{"formula": "zinc blende Si0.5Ge0.5", "sg": "F-43m, #216", "case": "nitrogen at the silicon position (NSi), ordered alloy, q = +1, Td", "xc": "r2SCAN", "mean distance from N to 4 Ge neighbours (for the defect's N, 64-site cell, one k-point) [Å]": 2.143, "net spin moment [μB]": 0}